{"formula": "RbMg4P3", "sg": "R-3m, #166", "xc": "r²SCAN+rVV10", "cell volume per atom [Å³ per atom]": 23.8}
{"formula": "CaMgS2", "sg": "R-3m, #166", "xc": "r²SCAN", "cell volume per atom [Å³ per atom]": 20.2}
{"formula": "In2Sn5Bi2", "sg": "C2/m, #12", "xc": "r²SCAN+rVV10", "cell volume per atom [Å³ per atom]": 28.0}
{"formula": "TaGaAl2", "sg": "I4/mmm, #139", "xc": "r²SCAN", "cell volume per atom [Å³ per atom]": 15.6}
{"formula": "ordered ZnTe0.25S0.75", "sg": "R3m, #160", "xc": "r²SCAN+rVV10", "cell volume per atom [Å³ per atom]": 21.4}
{"formula": "Mo3N2", "sg": "R-3m, #166", "xc": "rev-vdW-DF2", "cell volume per atom [Å³ per atom]": 11.2}
{"formula": "ErOBr", "sg": "P4/nmm, #129", "xc": "HSE06+D3", "cell volume per atom [Å³ per atom]": 18.9}
{"formula": "Gd3AsO7", "sg": "Pnma, #62", "xc": "r²SCAN", "cell volume per atom [Å³ per atom]": 12.7}